{"formula": "HfO2 on Al2O3 (both amorphous)", "case": "Hf atom (bonded to 6 O at 1.99 to 2.71 Å; 3.6 Å from the defect's centre; 0.7 Å into the amorphous HfO2 from the interface) at an O vacancy (charge +2; 4.1 Å into the amorphous HfO2 from the interface) in a stack", "xc": "HSE06", "remark": "one small model of the interface", "hafnium partial atomic charge (IAO scheme, ground state) [e]": 1.66}